r²SCAN run on BaAu2GaSn (P4/nmm) finished: reflectivity for light of wavelength 450 nm = 56 %, reflectivity for light of wavelength 550 nm = 62 %, reflectivity for light of wavelength 633 nm = 63 %, reflectivity for light of wavelength 650 nm = 63 %
r²SCAN run on AgIn2Mg6 (P-62m) finished: reflectivity for light of wavelength 450 nm = 81 %, reflectivity for light of wavelength 550 nm = 79 %, reflectivity for light of wavelength 633 nm = 81 %, reflectivity for light of wavelength 650 nm = 81 %
r²SCAN run on Ba2CaB18 (P4/mmm) finished: reflectivity for light of wavelength 450 nm = 32 %, reflectivity for light of wavelength 550 nm = 32 %, reflectivity for light of wavelength 633 nm = 31 %, reflectivity for light of wavelength 650 nm = 30 %
r²SCAN run on Ga3MgSr (I-4m2) finished: reflectivity for light of wavelength 450 nm = 58 %, reflectivity for light of wavelength 550 nm = 58 %, reflectivity for light of wavelength 633 nm = 57 %, reflectivity for light of wavelength 650 nm = 56 %
r²SCAN run on GeSiY (Cmcm) finished: reflectivity for light of wavelength 450 nm = 49 %, reflectivity for light of wavelength 550 nm = 48 %, reflectivity for light of wavelength 633 nm = 52 %, reflectivity for light of wavelength 650 nm = 53 %
r²SCAN run on YScZr2As4 (P2/m) finished: reflectivity for light of wavelength 450 nm = 38 %, reflectivity for light of wavelength 550 nm = 37 %, reflectivity for light of wavelength 633 nm = 34 %, reflectivity for light of wavelength 650 nm = 34 %
r²SCAN run on BaIn2La2Mg2 (R-3m) finished: reflectivity for light of wavelength 450 nm = 58 %, reflectivity for light of wavelength 550 nm = 58 %, reflectivity for light of wavelength 633 nm = 59 %, reflectivity for light of wavelength 650 nm = 58 %
r2SCAN+rVV10 run on NbNi2TeSe2 (P21/m) finished: reflectivity for light of wavelength 450 nm = 41 %, reflectivity for light of wavelength 550 nm = 42 %, reflectivity for light of wavelength 633 nm = 39 %, reflectivity for light of wavelength 650 nm = 39 %